Computed values

gaseous MoBr(CO)2, name: bromodicarbonylmolybdenum by ωB97M-V//ωB97X-D3(BJ) (remark: a ground state's spin is unsure) → multiplicity of the most stable spin state 4
gaseous CoH(OH)(CO)3 by ωB97M-V//ωB97X-D3(BJ) → lowest-energy spin multiplicity 2